compound & space group & system & method & remark & mobility of electrons in the photodiode [cm²/(V s)] \\
\hline
Ag2InGaO4 & P-3m1 & wavelength: 355, thickness: 2000, diameter: 80, bias: 5, gap: HSE06, bands: semilocal, hole mobility: 23 & AMSET (on r2SCAN's bands) & with an input set by hand & 212.7 \\